r²SCAN+rVV10 gives the reaction BH3(g) → BH2* + H* (dissociative adsorption) at the two atoms of one dimer (bare Si and bare Si) on clean Si(001)-2×1, calculated in a cell of four dimers (1.18 nm² cell) (remark: this method missed its lab check on barriers) a ΔE‡ (from the adsorbed state) of 0.08 eV, a transition-state energy relative to the separated reactants of -2.12 eV and a reverse barrier of 0.03 eV.

RPBE//r²SCAN+rVV10 gives the reaction H* + H* → H2(g) (recombinative desorption) at the two atoms of one dimer (Ge-H and Ge-H) on H-covered Si(001)-2×1, with its top layer of Ge (2.36 nm² simulation cell) (remark: r2SCAN+rVV10 missed its lab check on barriers) an E_act of 2.09 eV and a ΔE‡_rev (adsorbed products) of 1.06 eV.

HSE06-D3(BJ)//r²SCAN+rVV10 gives the reaction MoOF3* + H2 → MoHOF2* + HF on O-MoOF3*-bearing amorphous SiO2 surface with 4.1 OH per nm², made by O-H* + MoOF4 → O-MoOF3* + HF (1.45 nm² periodic slab model) (remark: not checked against measurements; one patch of a glass that a learned potential made; the slab has a lower form) a barrier height measured from the adsorbed state of 1.79 eV, a transition-state energy relative to the separated reactants of 1.67 eV, an adsorbed-product state energy with respect to the isolated reactants of 1.07 eV, an energy of the separated products relative to the separated reactants of 1.09 eV and an energy required to desorb the gaseous product of 0.02 eV.

rev-vdW-DF2//r²SCAN+rVV10 predicts that the reaction AsH3(g) → AsH2* + H* (dissociative adsorption; AsH2 goes to the Ge adatom and H to the Ge rest atom) at an adatom and the nearest rest atom (bare Ge and bare Ge) on adatom-reconstructed clean Ge(111)-2×2 (1.66 nm² simulation cell) (remark: r2SCAN+rVV10 missed its lab check on barriers) has a ΔE‡ (from the adsorbed state) of 0.43 eV, a transition-state energy relative to the separated reactants of 0.17 eV, a reverse barrier of 0.97 eV and a maximum uphill energy along the reaction pathway, from any state to any later one of 0.43 eV.

ωB97M-V//r²SCAN+rVV10 predicts that the reaction OH* + aniline → NHPh* + H2O on non-crystalline Al2O3 with 7.2 surface OH groups per square nanometer (1.11 nm² periodic slab model) (remark: r2SCAN+rVV10 missed its lab check on barriers; one patch of a glass that a learned potential made; the slab has a lower form) has a barrier height measured from the adsorbed state of 1.75 eV and a transition-state energy relative to the separated reactants of 0.20 eV.

HSE06-D3(BJ)//r²SCAN+rVV10 gives the etch step (*N)2(*NH)Si(NH2) + HF(g) + HF(g) → (*N)(*NH)SiF(NH2) + *NH + HF(g) (HF breaking the Si-N back bond (to *N), with a second HF as the proton's relay) on amorphous Si3N4 with NH2 and NH surface densities of 4.3 and 4.3 nm⁻² (scission of the 1.81 Å bond at the Si with starting Si-N bonds of 1.71, 1.71, 1.81 and 1.85 Å, in-plane cell area 1.16 nm²) (remark: r2SCAN+rVV10 missed its lab check on barriers; a higher saddle may lie on the way; a lower adsorbed state, with the proton already passed, may exist; a proton is already shared or passed in the adsorbed state; its edge-sharing tetrahedra may be unusually reactive; one patch of a glass that a learned potential made; one site of one small amorphous model; the surface is metastable, as it has a lower form) a barrier height ΔE‡ above the adsorbed pre-reaction complex of 1.49 eV.